Calculated properties

compound & space group & case & method & remark & result \\
\hline
gaseous BHMe & - & name: hydrido(methyl)boron & binary-encounter-Bethe (BEB) theory on Hartree-Fock orbitals with an ωB97M-V threshold & this method missed its lab check & peak total electron-impact ionization cross section 5.60 Å² \\
gas-phase ligand-exchange reaction NiCl$_{2}$ + SiH$_{2}$I$_{2}$ → NiClI + SiH$_{2}$ClI & - & - & ωB97M-V//ωB97X-D3(BJ) & not checked against measurements & reaction enthalpy at 298 K -31.0 kJ/mol; Gibbs energy of reaction at 100 °C and 1 bar -35.1 kJ/mol; Gibbs energy of reaction at 200 °C and 1 bar -36.2 kJ/mol; Gibbs energy of reaction at 300 °C and 1 bar -37.3 kJ/mol; Gibbs energy of reaction at 400 °C and 1 bar -38.4 kJ/mol \\
3C-SiC & F-43m & P on Si's site next to a vacancy of Si, 3C polytype, charge -1, spin 1, about Cs symmetry, nucleus: P with 4 C at 1.70 to 1.85 Å, part of the defect, 3.71 Å from the atom with the most spin & r2SCAN on HSE06 geometries & the isotropic part lacks core polarization & isotropic ³¹P hyperfine coupling a 0.17 MHz; axial ³¹P hyperfine coupling b (A∥ = a + 2b) 0.57 MHz \\
non-crystalline In-Zn oxide of metal composition In:Zn = 1:5 & - & O atom (bonded to 4 Zn; 2.96 Å from the defect) at interstitial H (charge -1; as a hydroxyl; nearest metals Zn at 2.4 Å, Zn at 2.4 Å, Zn at 2.5 Å, Zn at 2.6 Å and Zn at 2.6 Å) & HSE06 on r2SCAN geometries & such values missed their lab check; a learned potential made the glass; it may ionize in a larger cell; metals trap two of the electrons, and in HSE06 such forms are almost never as stable as charge +1; includes a lasting rearrangement of the glass & quadrupole coupling C_Q of ¹⁷O -2.28 MHz \\
hydroxylated (101) face of α-cristobalite SiO$_{2}$ with 4.9 OH nm⁻² present as single silanols & - & band of the O-H stretch of weakly hydrogen-bonded OH bonded to Si (the higher in wavenumber of 2 such; 2 modes per cell) at the reacting site before the step O-H* + Hf(OEt)4 → O-Hf(OEt)3* + EtOH, lateral cell size 1.6 nm² & GGA-PBEsol & not checked against measurements; rough, from few k-points & infrared intensity (per cell, summed over both in-plane directions) 790 km/mol \\
alpha-alumina & R$\bar{3}$c & La$_{Al}$-F$_{O}$, charge 0, spin 1/2, about C1 symmetry, nucleus: O with 4 Al at 1.86 to 2.07 Å, 2.03 Å from the atom with the most spin & HSE & this charge is never the stable one & net p spin on the atom (in its PAW sphere) 0.035 electrons \\
monoclinic hafnium oxide & P2$_{1}$/c & Y$_{Hf}$-F$_{O}$, charge -1, spin 1/2, on the O site with 3 Hf at a mean 2.08 Å, about C1 symmetry, nucleus: Hf with 7 O at 2.05 to 2.24 Å, 3.37 Å from the atom with the most spin & HSE & hardly checked against measurements for such a metal; the orbital term is left out, and may be large; the isotropic part lacks core polarization & principal ¹⁷⁷Hf hyperfine value (smallest in size) 17.0 MHz; principal ¹⁷⁷Hf hyperfine value (middle in size) 19.7 MHz; principal ¹⁷⁷Hf hyperfine value (largest in size) 20.0 MHz \\
clean InN(10$\bar{1}$0) surface & - & reaction PH3(g) → PH2* + H* (dissociative adsorption; PH2 goes to the N atom and H to the In atom) at two bonded surface atoms (bare In and bare N), 1.61 nm² slab cell & r2SCAN+rVV10 & - & Bader charge of the reacting In atom at the transition state 1.28 e; Bader charge of the reacting N atom at the transition state -1.84 e; Bader charge of the reacting P atom at the transition state 2.11 e; Bader charge of the reacting H atom at the transition state -0.35 e \\
bare Ir(111) & - & band of the C-H stretch of CH3 bonded to N (the lower in wavenumber of 2 such; 2 modes per cell) at the reacting site after the step SiMe3* → SiMe2* + Me* (earlier: SiMe3(NMe2) dissociates at its bond to NMe2), 1.0 nm² cell & r2SCAN+rVV10 & the product may have lower forms & mean length of the stretching bonds 1.104 Å; Cartesian force constant between the bond's two atoms (along the bond) 25.7 eV/Å² \\
reaction Ni(iPr-amd)2(g) + SiH2Cl2(g) → NiSi(s) + 2 CH3CH(CH3)NCHCH3(g) + 2 CH3CN(g) + C2H2(g) + 2 H2(g) + 2 HCl(g) & - & iPr-amd: N,N'-diisopropylacetamidinate & ωB97M(2) with measured sublimation enthalpies and rev-vdW-DF2's formation energy of the solid & the same calculation in ωB97M-V missed its lab check & reaction enthalpy at 298 K 4.91 eV \\
α-bismuth selenide & - & Ni$_{i}$ & r2SCAN+rVV10 with HSE06 band edges & a lower state may be missing; a charge may not be stable; unreliable, as a larger cell changes the relaxation energy greatly; this method missed its lab check on levels & relaxation energy (hole capture at charge +1) 0.49 eV \\
wurtzite BeO & P63mc & Ge on Be's site, charge +2 & HSE06 (partly with r2SCAN force constants) + T-matrix & not checked against measurements; the defect's scattering is probably a little low; a charged defect's resonance can depend on the cell's size & lowest resonant phonon-scattering frequency (sharp or broad, from the scattering phase shifts) 5.3 THz \\
β-gallium oxide & - & Bi$_{Ga}$, Ga sublattice position coordinated by 6 O atoms, mean separation 2.00 Å, total spin magnetization 0 μB (charge state +2), 1 μB (charge state +1) & HISS + one-dimensional multiphonon theory with HSE06 coupling & from an extrapolated curve; such values missed their lab check badly, and real capture can be far faster & direct multiphonon capture cross-section at 300 K (electron capture at charge +2) 2.7e-15 cm² \\
the reaction Ru(dmpd)2* → Ru(dmpd)* + dmpd* on Ru(0001) precovered with 7.5 NH per nm² & - & 1.59 nm² cell, dmpd: 2,4-dimethylpentadienyl & rev-vdW-DF2 & the layer has a lower arrangement that the search missed; the saddle has no imaginary mode on a rigid slab; the saddle is mainly another motion than the bond's breaking & Ru-C distance in the transition state (breaking bond) 2.67 Å; net Bader charge on the adsorbate in the transition state -0.27 e; zero-point correction to the forward barrier -0.13 eV \\
HZO & P$\bar{1}$ & Re$_{Hf}$, ordered phase of the alloy & r2SCAN with HSE06 band edges & spin-orbit coupling matters here, and is left out; less sure for a partly filled d or f shell; the host's gap may be too narrow & transition level above valence band (0/-1) 4.46 eV; transition level below conduction band (0/-1) 0.92 eV; transition level above valence band (-1/-3) 4.81 eV; transition level below conduction band (-1/-3) 0.57 eV \\
R3m InGaZnO$_{4}$ with 11.1% of the Ga atoms replaced by As (1.4×10²¹ cm⁻³) & - & gallium and zinc occupying different crystal layers, neutral dopant superlattice, r2SCAN cell parameters of the undoped host, site symmetry m (C$_{s}$), SOC excluded & HSE06 on r2SCAN geometries & not checked against measurements; another form is close in energy, and other methods may prefer it; one dopant per cell can't show mixed charge states & number of free carriers per dopant in the host's bands 0.00 \\
Si vacancy (V_Si) near the SiO$_{2}$/4H-SiC(11$\bar{2}$0) interface & - & 4-fold C-coordinated site in 4H-SiC, 3.8 Å away from interface 1 & HSE & one site in one model & net spin moment (charge state -1) 3 μB; shortest distance across the vacancy, C-C (charge state -1) 3.32 Å; largest Hirshfeld spin of one atom, on C (charge state -1) 0.49 μB \\
aluminum & Fm$\bar{3}$m & cobalt diffusion via vacancies, on the Al sublattice, in a pair with one Al vacancy & RPBE on r2SCAN geometries & the same calculation in r2SCAN missed its lab check on differences between solutes & activation energy of diffusion with equilibrium vacancies 1.84 eV; activation energy of diffusion at a fixed vacancy concentration 1.29 eV \\
Si on Zr's site in a stack of amorphous ZrO$_{2}$ between TiN(001) electrodes with 5.2 more O per nm² & - & site coordinated to 1 N and 6 O, 2.5 Å from the electrode's surface plane at interface 1, 8.6×10¹³ cm⁻² & GGA-PBEsol & one site in one model & number of Bader electrons that the electrode gains from the defect -0.15; Bader charge of the Si atom 3.21 e \\
gaseous CoF(CO)2 & - & name: dicarbonylfluorocobalt & binary-encounter-Bethe (BEB) theory on G0W0 levels//ωB97X-D3(BJ) & not checked against measurements & total electron-impact ionization cross section at 10 eV 0.0712 Å²; total electron-impact ionization cross section at 12 eV 0.347 Å²; total electron-impact ionization cross section at 15 eV 1.04 Å²; total electron-impact ionization cross section at 20 eV 2.66 Å²; total electron-impact ionization cross section at 30 eV 5.83 Å²; total electron-impact ionization cross section at 50 eV 9.09 Å² \\
magnesium oxide & Fm$\bar{3}$m & C$_{Mg}$, charge state +2, C relaxed off-center & HSE06 (partly with r2SCAN force constants) + T-matrix & not checked against measurements; the defect's scattering is probably a little low; a charged defect's resonance can depend on the cell's size & lowest resonant phonon-scattering frequency (sharp or broad, from the scattering phase shifts) 5.6 THz \\
clean Cu$_{2}$O(111) & - & C atom (in C3H9Si; bonded to 3 H and Si; one of 3 alike) of reacted SiHMe3 (split into C3H9Si (on O) and OH (with O from the slab, with no bond to the surface)), adsorbed at a surface density of 0.81 × 10¹⁴ per cm² & HSE06 ΔSCF on r2SCAN+rVV10 geometries & not checked against measurements; another termination may be more stable; the surface is metastable, as it has a lower form; includes a rearrangement of the slab; other products may be lower & core-level C 1s binding-energy shift (relative to C bonded to 3 H and Si in gaseous SiHMe3) -0.40 eV \\
monoclinic zirconia & P2$_{1}$/c & H$_{i}$-Ta$_{Zr}$, charge +1, spin 1/2, about C1 symmetry, nucleus: Zr with 7 O at 2.05 to 2.26 Å, 3.54 Å from the atom with the most spin & HSE & hardly checked against measurements for such a metal; this charge is never the stable one; the isotropic part is numerically unsure by about 3 MHz; the isotropic part lacks core polarization & isotropic ⁹¹Zr hyperfine coupling a -6.95 MHz \\
cubic BN (F-43m) with Cd/(Cd+B) = 6.25% (5.3×10²¹ cm⁻³) & - & regularly spaced neutral dopants, constrained to the pristine r2SCAN cell, no SO coupling & r²SCAN & not checked against measurements; its carriers are neither clearly free nor bound & shift of the conduction band edge on doping (aligned at the host's cores) 0.335 eV; spectral weight kept by the conduction band edge 85 %; share of the conduction band edge on Cd 13 %; spin splitting of the conduction band edge (minority minus majority) 0.026 eV \\
in-diffusion of O at Mo/Si-terminated tetragonal MoSi$_{2}$(110) & - & 5.6 at./nm² of adsorbed O (3 per simulation cell), surface-to-subsurface migration of the weakest-bound atom between its most stable sites, final depth up to 2.15 Å, others as surface spectators & RPBE + harmonic transition-state theory on rescaled rev-vdW-DF2 geometries and vibrations & not checked against measurements; the saddle leads to a state with another adatom moved & log10 of the rate constant in s⁻¹ (200 °C) -9.0; log10 of the rate constant in s⁻¹ (300 °C) -5.2; log10 of the rate constant in s⁻¹ (400 °C) -2.4 \\
SiH$_{3}$Cl* → SiH$_{3}$* + Cl* on I-precovered, Si-terminated TaSi$_{2}$(10$\bar{1}$2) (6.5 I/nm²) & - & simulation cell of 1.53 nm² in the surface plane & r2SCAN+rVV10//rev-vdW-DF2 & the same calculation in rev-vdW-DF2 missed its lab check on clean surfaces' barriers; the barrier may be far too high, as the path may not begin at the reactant's lowest pose; the surface itself rearranges; the search may have missed a lower arrangement of the layer & energy of the transition state relative to the gas-phase reactant 1.56 eV \\
zircon-type hafnium silicate & - & Pt$_{Hf}$ & r²SCAN & - & distance from the Pt atom to its nearest neighbour, O (charge -2) 2.10 Å; displacement of the Pt atom from the lattice site (charge -2) 0.00 Å; distance from the Pt atom to its nearest neighbour, O (charge -4) 1.96 Å; displacement of the Pt atom from the lattice site (charge -4) 1.51 Å \\
non-crystalline In-Ga oxide of metal composition In:Ga = 3:1 & - & In atom (bonded to 5 O; 3.77 Å from the defect) at an O vacancy with one H 2.3 Å away (charge -1; as H on metal; the missing O was bonded to 3 In; the metals nearest to the vacant site are In at 1.3 Å, In at 2.0 Å, In at 2.5 Å, In at 3.7 Å and In at 3.8 Å) & r²SCAN & such values missed their lab check, which had only other elements; a learned potential made the glass; the structure isn't a minimum in HSE06; it may ionize in a larger cell; metals trap two of the electrons, and in HSE06 such forms are almost never as stable as charge +1 & quadrupole coupling C_Q of ¹¹⁵In 131 MHz; field-gradient asymmetry η 0.38 \\
gas-phase oxidative addition of HBr to Rh(Me-amd)(CO) to give RhH(Me-amd)Br(CO) & - & Me-amd: N,N'-dimethylacetamidinate & r2SCAN-D4//ωB97X-D3(BJ) & the same calculation in ωB97M-V missed its lab check on transition metals' reaction enthalpies & reaction enthalpy at 298 K -181.8 kJ/mol \\
Ge(111) whose top-layer Ge atoms each carry one Br & - & etch step (*Ge)3GeBr + H2O(g) → (*Ge)2GeBr(OH) + *GeH (H2O breaking the Ge-Ge back bond), lateral cell area of 1.25 nm² & transition-state theory on HSE06-D3(BJ)//r2SCAN+rVV10 & r2SCAN+rVV10 missed its lab check on barriers & log10 of the rate of crossing the barrier in s⁻¹ (from the gas at 1 Torr, per free site, 25 °C) -42.4; log10 of the rate of crossing the barrier in s⁻¹ (from the gas at 1 Torr, per free site, 250 °C) -23.3; log10 of the rate of crossing the barrier in s⁻¹ (from the gas at 1 Torr, per free site, 600 °C) -13.0; log10 of the rate constant of crossing the barrier in s⁻¹ (from the adsorbed state, 25 °C) -35.7 \\
HfCp(NMe2)3 adsorbed on Si(100)-(2×1), with one NH2 and one H on each dimer, and every NH2 on the same side of the row & - & undissociated, 0.85 molecules/nm² & rev-vdW-DF2//r2SCAN+rVV10 & not checked against measurements & adsorption energy (negative if bound) -0.67 eV \\
gaseous GeH3Ph & - & name: phenylgermane & binary-encounter-Bethe (BEB) theory on Hartree-Fock orbitals with an ωB97M-V threshold & this method missed its lab check & peak total electron-impact ionization cross section 16.8 Å² \\